| Compound | Space group | Case | Theory | Remark | Result |
|---|---|---|---|---|---|
| O-doped rock-salt (Fm3̄m) Al<sub>0.75</sub>Sc<sub>0.25</sub>N with 12.5% O on the anion sublattice and 4.17% charge-compensating vacancies on the cation sublattice | - | fully relaxed, single Al<sub>34</sub>Sc<sub>12</sub>N<sub>42</sub>O<sub>6</sub> SQS | HSE06 on r2SCAN+rVV10 geometries | this method missed its lab check | calculated bandgap (counting any defect levels) 3.20 eV |
| gaseous CHFClI | - | name: chlorofluoroiodomethane | r2SCAN-D4//ωB97X-D3(BJ) | not checked against measurements; not a one-electron transition, so may not be a spectrum's first strong band | vertical photodetachment energy of the anion (loosely associated fragments) 3.24 eV |
| gas-phase dissociation GeH2(NMe2)⁺ → GeH2 + NMe2⁺ | - | - | ωB97M-V//ωB97X-D3(BJ) | not checked against measurements; a ground state's spin is unsure; the ion is taken intact, though it has a lower isomer | D(0 K) 4.37 eV |
| N on O's site in amorphous In-Zn oxide (In:Zn = 5:1) | - | at an O site originally bonded to Zn at 2.07 Å, In at 2.16 Å, In at 2.19 Å, In at 2.33 Å | HSE06 (relaxed in HSE06) | a learned potential made the glass; not checked against measurements, and a related check on crystals missed; one site in one model | energy change on filling the oxygen vacancy from ½N<sub>2</sub> (charge 0 before and -1 after, Fermi level at the conduction band edge, negative if favourable) 0.49 eV; energy change on filling the oxygen vacancy from ½N<sub>2</sub> (charge +2 before and -1 after, Fermi level at the conduction band edge, negative if favourable) 2.12 eV |
| Al(CH<sub>3</sub>)Cl* → Al(CH<sub>3</sub>)* + Cl* on Cu(111) | - | - | harmonic transition-state theory on r2SCAN+rVV10//rev-vdW-DF2 | the same calculation in rev-vdW-DF2 missed its lab check on barriers; the saddle has no imaginary mode on a rigid slab | log10 of the forward rate coefficient in s⁻¹ at 200 °C 10.3; log10 of the forward rate coefficient in s⁻¹ at 300 °C 10.7; log10 of the forward rate coefficient in s⁻¹ at 400 °C 10.9; common logarithm of the rate constant of the back reaction in s⁻¹ per site, at 300 °C and unit coverages 11.4 |
| monoclinic ZrO<sub>2</sub> | P2<sub>1</sub>/c, #14 | Co at the Zr position, ground-state structure at each charge state q | HSE06 | not checked against measurements | acceptor ionization energy (0/−) 0.89 eV; pressure coefficient of the (0/-1) charge transition level with respect to the valence band edge -6 meV/GPa; pressure coefficient of E<sub>C</sub> − ε(0/-1) 2 meV/GPa |
| single Na atom on freestanding monolayer h-BN with a tetravacancy (one N and its three nearest neighbours missing) | - | at the top of the penetration barrier | r2SCAN+rVV10 | - | distance from the sheet's mid-plane 0.57 angstrom; net Bader charge of Na 0.90 e; Hirshfeld moment on Na 0.00 μ_B; M<sub>tot</sub> 1 μ_B; r<sub>min</sub>(Na–N) 2.44 angstrom; r<sub>min</sub>(Na–B) 2.78 angstrom |
| Al3Sc | Pm-3m | B trapped at a vacancy of Al, B next to 4 Al and 4 Sc | r²SCAN | rough, from a coarse k-mesh | defect relaxation volume -7.3 Å3 |